Simulation summary

Q: What does r²SCAN+rVV10 give for one He atom in vitreous InGaZnO4 (at one cell's lowest site, centred 2.27 Å from the nearest atom of the undisturbed glass, closest contact He to Ga 2.31 Å) (remark: not checked against measurements; a learned potential made the glass)?
A: The binding energy of the dissolved species in the host (free gas as zero, negative if bound) is 0.19 eV and the zero-point energy (ZPE) contribution to the energy of solution is 0.05 eV.